crystal; space group; functional; result
RbNa2TaO4; I-42m; r2SCAN; formation energy per atom -2.45 eV atom⁻¹
triclinic GaS2; P-1, triclinic; HSE06 with spin-orbit coupling; "m*_DOS,e (n side) 0.74 m0; theoretical difference between the lowest direct and fundamental band gaps (E_dir − E_g) 0.03 eV"
triclinic Ti2Fe2O7; P-1, triclinic; r2SCAN+U; formation energy per atom -2.55 eV atom⁻¹
Rh2O3; R-3c; PBEsol; magnetization M 0.00 Bohr magnetons per atom
triclinic ordered In0.5Ga1.5O3; P-1, triclinic; r2SCAN+rVV10; V/N 11.3 Å^3/atom
monoclinic Ta3YO9; P21/m, monoclinic; Boltzmann equation in r2SCAN; "coherence fraction κ_C/(κ_P + κ_C) at room temperature from r2SCAN BTE calculations 10.06 %; lattice thermal conductivity anisotropy ratio κ_max/κ_min at room temperature (BTE, r2SCAN) 1.86; r2SCAN phonon thermal conductivity κ_ph in the direction of poorest heat conduction at room temperature 4.40 W m⁻¹ K⁻¹; average frequency-normalised phonon linewidth at room temperature (Boltzmann transport, r2SCAN) 2.21 %; orientation-averaged phonon thermal conductivity at room temperature from r²SCAN Boltzmann transport calculations 5.87 W m⁻¹ K⁻¹"
RaSc(BO3)F2; P-62c; r2SCAN; "elastic shear modulus 31 GPa; elastic modulus 81 GPa"
α-SrSiO3; C2/c, monoclinic; r2SCAN; lattice thermal conductivity along the most conductive direction at room temperature (BTE, r2SCAN) 3.71 W m⁻¹ K⁻¹